## [Sr(C₆H₅O₂)(H₂O)₇]⁺ cation in water, square antiprismatic, singlet, ligand bound by 1 phenolic O, protonated at phenolic O; ligand, in any protonation state: catecholate
B3LYP-D4/C-PCM with 12 explicit outer waters results
mean bond length from Sr to the ligand's phenolic O: 2.591 Å
average Sr–O_w bond distance: 2.679 Å
number of hydrogen bonds donated to outer-sphere water molecules: 12
no. of H-bonds accepted from outer H₂O: 8